Computed values

Crystal, Space group, Method, Remark, E_form [eV atom⁻¹]
La₂NiSn₄, Amm2, DFT (PBEsol), -, -0.72
Sc8BiSb3S4, Fmm2, DFT (PBEsol), -, -1.39
Cr₂O₁₁Ta₂, R3̄m, rVV10, -, -2.40
NaLiBe2As2, P-3m1, r2SCAN meta-GGA, -, -0.55
AgGaSn₂, P4/mmm, MACE-MPA-0 (machine-learned potential), -, 0.04
Ge₂Rh₄Y, P4₂/mnm, DFT (PBEsol), -, -0.73
pyrochlore cadmium pyrotantalate, -, MACE-MPA-0+D3(BJ) (machine-learned potential), -, -2.44
MgTe₂ (magnesium ditelluride), Pnnm, r2SCAN meta-GGA, -, -0.67
Zr6B3N2, C2/m, AM05, doubtful: it includes the strain energy of another functional's geometry, -0.98
SeTa₂, P4/nmm, DFT-LDA, doubtful: it includes the strain energy of another functional's geometry, -0.48
ordered Mg₀.₈Zn₀.₂Se, R3m, r2SCAN meta-GGA, -, -1.34
Br₂ClIn₂K, I4/mmm, PET-MAD-S 1.6 (machine-learned potential), -, -1.27
As₄Pd₃PtZr₃, Cm, HSE06 hybrid DFT, -, -0.96
Sn₇Ti₁₀, P3̄1m, PET-OMAD-S (machine-learned potential), -, -0.44
Ga₃PdSc₄, P4/mmm, r2SCAN meta-GGA, -, -0.74
Y2LuAu5, Amm2, optB88-vdW, doubtful, -0.85